Computed values

Within r²SCAN, a Li-on-Pd substitution (Li$_{\mathrm{Pd}}$) in tetragonal Sc$_{2}$RhPd intermetallic [P4/mmm] (1 of 8 replaced) is found to have a cell parameter a of 3.226 angstrom, a unit-cell edge length c of 6.632 angstrom, an average nearest-neighbor distance at the 14-coordinate dopant site of 3.032 angstrom and a volume change per atom of 0.324 %.

The (110) surface of MgVO3 [Cmcm] (4.7 Å film) was studied in HSE06, where its IP equals 6.01 eV.

A nanosheet of trigonal hafnium tin selenide Hf$_{2}$SnSe$_{6}$ [P$\bar{3}$1m] (3-layer slab) was studied in rVV10 (remark: doubtful), where its electron work function equals 5.89 eV.

tetragonal HfRh$_{2}$Zn intermetallic [P4/mmm] was studied in HSE06, where its average DOS within approximately ±0.4 eV of the Fermi level equals 0.142 states/eV per atom.

Within HSE06, Pb substituting for Bi in Sr2In2Bi2As [C2/m] (1 in 8) is found to have an average DOS within approximately ±0.4 eV of the Fermi level of 0.276 states/eV per atom.

Within HSE06, a (010) slab of monoclinic In$_{4}$Bi intermetallic [C2/m] (9.4 Å thick film) (remark: doubtful: it includes the strain energy of another functional's geometry) is found to have a surface formation energy of 0.34 J/m2.

Within HSE06, rhombohedral magnesium lead tin sulfide Mg$_{2}$Pb$_{2}$SnS$_{5}$ [R$\bar{3}$m] is found to have a calculated E$_{g}$^dir of 0.919 eV.

Within r²SCAN, an Y-on-Bi substitution (Y$_{\mathrm{Bi}}$) in tetragonal Bi$_{2}$O$_{2}$Te [I4/mmm] (1 of 10 replaced) is found to have an energy of substitution of -5.73 eV.

HfSbTe [Immm] was studied in PBEsol (remark: without LO-TO splitting), where its highest-frequency Γ mode without LO–TO splitting equals 228 cm^-1.

Within LDA, a Zn-on-W substitution (Zn$_{\mathrm{W}}$) in tetragonal tungsten boride W$_{2}$B [I4/mcm] (1 of 16 replaced) (remark: doubtful: it includes the strain energy of another functional's geometry) is found to have an energy of substitution of 1.39 eV.

Within OFR2, a Bi-on-Hf substitution (Bi$_{\mathrm{Hf}}$) in orthorhombic calcium hafnium oxide Ca$_{2}$HfO$_{4}$ [Pbam] (1 of 4 replaced) (remark: doubtful: it includes the strain energy of another functional's geometry) is found to have an energy of substitution of 8.15 eV.

A (110) slab of cubic ScPtAgZn intermetallic [F$\bar{4}$3m] (6.8 Å thick film) was studied in MACE-MPA-0 (machine-learned potential), where its surface formation energy equals 0.97 J/m2.